Computed values

At the PET-OMat-S (machine-learned potential) level, PbSiGe2 (Pmm2) (remark: metallic, and in good metals electrons carry most of the heat; the lattice part leaves out scattering by electrons, so may be too high) shows a lowest optical phonon frequency at Γ (imaginary shown as negative) of 53.28 cm-1, a mean κ_lat (T = 300 K) of 15.89 W/m-K and an average lattice thermal conductivity of the isotopically pure crystal at room temperature of 16.62 W/m-K.
At the HSEsol level, CuZnAs (P63mc) (remark: doubtful) shows a calculated lowest direct bandgap of 0.260 eV.
At the HSE06 level, SrZnAsF (P4/nmm) shows a calculated E_g of 1.52 eV.
According to r²SCAN, Zr2CN4 (P-3m1) has an elastic-constant Debye temperature T_D of 378.1 K.
At the SevenNet-0 (machine-learned potential) level, ordered Rb0.5K0.5NaSe0.75S0.25 (I4mm) shows a polycrystalline transverse sound velocity of 1.779 km/s and an elastic-constant Debye temperature T_D of 189.6 K.
At the SCAN+rVV10 level, Al3As2Sb (Imm2) shows a volume per atom of 24.7 Å³/atom.
At the r²SCAN+SOC level, CaCu3Si (I4mm) shows a calculated E_g of 0.00 eV.
At the PBEsol level, SrCaCl4 (P4/nmm) (2 + 2 superlattice) (remark: doubtful) shows a harmonic average of the effective mass of holes over crystal directions of 0.997 m_e.
At the PBEsol level, Al4Pb (I4/m) shows a density of electronic states g(E) within roughly 0.2 eV on either side of the Fermi level of 0.441 states/eV per atom.
According to PBEsol, BeZn2 (I4/mmm) has a lowest optical phonon frequency at Γ (imaginary shown as negative) of 102.5 cm-1.
According to PBEsol, Sr2ScBiO6 (R-3) has a volume per atom of 13.7 Å³/atom.
According to HISS, NiAs-type RhBi has a lowest optical phonon frequency at Γ (imaginary shown as negative) of 109.6 cm-1.